[r²SCAN] titanium monosilicide (space group Pnma, No. 62), diffusion of interstitial carbon, highest saddle point along the three-dimensional migration path, C adjacent to 2 Ti and 3 Si: minimum C-Ti distance = 1.92 Å, minimum C-Si distance = 1.95 Å, C offset from the nearest ideal Ti position = 1.60 Å, jump length λ of the carbon atom = 3.26 Å